We ran rev-vdW-DF2 on Al(CH3)F/IrAl(110) with mixed Al/Ir termination (remark: this method missed its lab check) and found that its energy of formation from Al(s), CH4(g), HF(g) and H2(g) is -2.76 eV.

When cubic aluminum [Fm-3m] ((001)[100] shear loading, all other σ_ij = 0) is calculated with DFT-r2SCAN (remark: past the first instability in r2SCAN), the true (Cauchy) shear stress when sheared by 17.5% is 5.92 GPa, the true (Cauchy) shear stress when sheared by 19.2% is 5.78 GPa and the true (Cauchy) shear stress when sheared by 21% is 5.57 GPa.

When the band of the torsion of OH bonded to Si (mixed with the motion of the slab's own bonds; rock of CH3 bonded to Si; the lower in wavenumber of 2 such; one mode per cell) at the reacting site after the step O-H* + SiMe2(NMe2)2 → O-SiMe(NMe2)2* + CH4 on a-SiO2 (4.1 OH/nm²) (1.5 nm² surface cell) is calculated with r²SCAN+rVV10 (remark: one small patch, and a learned potential made the glass; the product may have lower forms; less sure, as it couples to atoms that were held), the contrib. of named motion to band is 32 %.

We ran HISS on Te incorporated on the O sublattice (Te_O) in monoclinic zirconium dioxide [P21/c] (4-fold Zr-coordinated O site, mean distance 2.21 Å, total magnetic moment 0 μB for q = +4 and 1 μB for q = +3) (remark: it has rearranged away from the named sites; one charge is never the lowest (negative U); an unsure charge correction; the host also self-traps holes; such values missed their lab check) and found that its vertical photoluminescence energy for hole capture at charge +3 is 2.00 eV and its E_abs for hole photoemission to the valence band from q = +4 (vertical) is 5.09 eV.

We ran LAK on r²SCAN geometries on an O atom (bonded to 1 In and 3 Zn; 3.61 Å from the defect) at interstitial H (charge +1; as a hydroxyl; nearest metals Ga at 2.3 Å, Ga at 2.7 Å, Zn at 2.7 Å, In at 2.8 Å and Zn at 3.0 Å) in a-InGaZnO4 (cooling rate 270 K/ps) (remark: such values missed their lab check; a learned potential made the glass) and found that its ¹⁷O C_Q is 2.43 MHz.

We ran DFT-PBEsol on germanium-doped ZrO2, antipolar orthorhombic phase (Pbca), dopant concentration 6.25% of cation sites (in-plane lattice fixed to the polar phase's (111) plane at -3% biaxial strain, most stable orientation of this phase, one Zr30Ge2O64 special quasirandom structure) (remark: not checked against measurements) and found that its theoretical E_g (counting any defect levels) is 3.4 eV.

When the splitting of surface-bound CH2C into surface-bound CHC and one hydrogen adatom on the (001) face of beta-Mo2N terminated by molybdenum and nitrogen is calculated with RPBE//rev-vdW-DF2 (remark: the program warned about an electronic state), the barrier height from the adsorbed reactant to the transition state is 0.90 eV.

When the band of the O-H stretch of hydrogen-bonded OH bonded to two Al (one mode per cell) at the reacting site before the step O-H* + O-HfCl3* → (O)2HfCl2* + HCl (earlier: HfCl4 binds at O-H and loses Cl as HCl) on hydroxylated α-Al2O3(0001), with 15.3 bridging OH per nm² (1.4 nm² cell) is calculated with r²SCAN+rVV10, the average length of the bonds undergoing the stretching vibration is 0.972 angstrom, the axial component of the bond's Cartesian interatomic force constant is 44.3 eV/Å² and the hydrogen-bonding distance r(H···O) is 2.07 angstrom.

When an In atom (bonded to 6 O; 2.92 Å from the defect) at interstitial H (charge +1; as a hydroxyl; nearest metals Zn at 2.5 Å, Ga at 2.5 Å, In at 2.6 Å, In at 2.8 Å and In at 2.9 Å) in non-crystalline In–Ga–Zn oxide with [In]:[Ga]:[Zn] = 3:1:2 is calculated with LAK on r²SCAN geometries (remark: such values missed their lab check, which had only other elements; a learned potential made the glass; the sign means little, as η is near 1), the quadrupole coupling constant C_Q of ¹¹⁵In is 157 MHz.

We ran LAK on r²SCAN geometries on a Zn atom (bonded to 4 O; 3.64 Å from the defect) at an O vacancy holding one H (charge -1; as H on metal; the missing O was bonded to 4 Zn; nearest metals Zn at 1.3 Å, Zn at 1.7 Å, Zn at 1.7 Å, Zn at 2.8 Å and In at 3.3 Å) in amorphous In-Zn mixed oxide with a molar In-to-Zn ratio of 1:3 (remark: such values missed their lab check; a learned potential made the glass; it may ionize in a larger cell; metals trap two of the electrons, and in HSE06 such forms are almost never as stable as charge +1; includes a lasting rearrangement of the glass) and found that its ⁶⁷Zn quadrupolar coupling constant C_Q is 28.5 MHz.

When a Ga atom (bonded to 4 O; 3.76 Å from the defect) at an O vacancy (charge +2; the missing O was bonded to 1 In and 2 Ga; nearest metals In at 1.9 Å, Ga at 2.0 Å, Ga at 2.1 Å, In at 3.3 Å and In at 3.4 Å) in amorphous In-Ga mixed oxide with a molar In-to-Ga ratio of 1:2 is calculated with LAK on r²SCAN geometries (remark: such values missed their lab check; a learned potential made the glass; includes a lasting rearrangement of the glass), the gallium-71 quadrupolar coupling C_Q is -19.9 MHz.

When cubic SiC (3C, F-43m) doped with 7.6×10²⁰ cm⁻³ N (1.56% of the C sites) (periodically doped with neutral impurities, r2SCAN cell parameters from before doping, excluding SOC) is calculated with DFT-r2SCAN (remark: the same calculation in HSE06 missed its lab check), the optical effective mass of the undoped host in the rigid-band approximation at the same electron concentration is 0.343 m_e and the unscreened plasma energy of the undoped host in the rigid-band approximation at the same electron concentration is 1.74 eV.